Simulation summary

## low quartz (silica), (0001)-oriented surface, 9.2 Å thick film
GGA-PBEsol results
remark: doubtful: it includes the strain energy of another functional's geometry
surface energy γ: 2.29 J m⁻²
measured: SiO2 (quartz, P3121): mean surface energy 0.78 J/m² (powder)

## MgZn3O4 [R3m], (11-20)-oriented surface, 4.8 Å thick film
PBE+D3(BJ) results
remark: doubtful: it includes the strain energy of another functional's geometry
surface energy γ: 1.38 J m⁻²

## Li2AgAl [F-43m], (110)-oriented surface, 11.0 Å thick film
GGA-PBE results
remark: doubtful: it includes the strain energy of another functional's geometry
surface energy γ: 0.92 J m⁻²

## TaW [Cmmm], (010)-oriented surface, 11.6 Å thick film
GGA-PBE results
surface energy γ: 2.71 J m⁻²

## InGaAsSb [P3m1], (11-20)-oriented surface, 6.4 Å thick film
AM05 results
remark: doubtful: it includes the strain energy of another functional's geometry
surface energy γ: 0.33 J m⁻²

## Pt2GeSi [Pmc2_1], (010)-oriented surface, 18.1 Å thick film
GGA-PBEsol results
surface energy γ: 1.96 J m⁻²

## petříčekite (copper diselenide), (010)-oriented surface, 15.3 Å thick film
PET-OMAD-S (machine-learned potential) results
surface energy γ: 0.23 J m⁻²

## aluminum nitride (AlN), (11-20)-oriented surface, 4.7 Å thick film
revPBE results
remark: doubtful: it includes the strain energy of another functional's geometry
surface energy γ: 2.20 J m⁻²

## Mg5ZnO6 [C2/m], (100) surface, 6.3 Å film
rigid-ion Morse (force field) results
surface energy γ: 1.10 J m⁻²

## Na2TaNbO6 [R-3], (11-20)-oriented surface, 11.1 Å thick film
GGA-PBE results
surface energy γ: 0.83 J m⁻²

## BaCdAsF [P4/nmm], (100)-oriented surface, 6.6 Å thick film
GGA-PBEsol results
surface energy γ: 0.70 J m⁻²

## nickel monosilicide (NiSi) [Pmmn], (001)-oriented surface, 14.0 Å thick film
GGA-PBE results
remark: doubtful: it includes the strain energy of another functional's geometry
surface energy γ: 1.83 J m⁻²

## calcium chloride (CaCl2) [Fm-3m], (110)-oriented surface, 9.4 Å thick film
DFT-LDA results
surface energy γ: 0.41 J m⁻²

## Ag3Cd [P6_3/mmc], (0001)-oriented surface, 9.6 Å thick film
r²SCAN results
remark: doubtful: it includes the strain energy of another functional's geometry
surface energy γ: 0.80 J m⁻²

## C40 tantalum disilicide [P6_422], (0001)-oriented surface, 8.7 Å thick film
GGA-PBE results
remark: doubtful: it includes the strain energy of another functional's geometry
surface energy γ: 2.32 J m⁻²

## Al3P2As [Imm2], (010)-oriented surface, 17.8 Å thick film
PET-OMat-S (machine-learned potential) results
surface energy γ: 0.89 J m⁻²

## IrCo [C2/m], (001) surface, 8.6 Å film
MACE-MPA-0 (machine-learned potential) results
surface energy γ: 2.74 J m⁻²

## HfNiSi2 [Pmn21], (100) surface, 7.7 Å film
GGA-PBE results
surface energy γ: 1.34 J m⁻²

## strontium zirconate (SrZrO3) [Pnma], (100)-oriented surface, 11.8 Å thick film
MACE-MPA-0 (machine-learned potential) results
surface energy γ: 1.07 J m⁻²

## Cu2NiSn [Cmcm], (001) surface, 4.3 Å film
MACE-MPA-0 (machine-learned potential) results
surface energy γ: 0.90 J m⁻²

## RuCoAl2 [P4/mmm], (110)-oriented surface, 6.2 Å thick film
GGA-PBEsol results
surface energy γ: 2.45 J m⁻²

## Al2GaP2As [Imm2], (010)-oriented surface, 17.6 Å thick film
PET-OMAD-S (machine-learned potential) results
surface energy γ: 1.02 J m⁻²

## ThSb [Fm-3m], (001) surface, 12.6 Å film
GGA-PBEsol results
surface energy γ: 0.71 J m⁻²

## body-centered cubic potassium, (001)-oriented surface, 13.0 Å thick film
r²SCAN results
surface energy γ: 0.12 J m⁻²
measured: K (bcc, Im-3m): mean surface energy 0.149 J/m²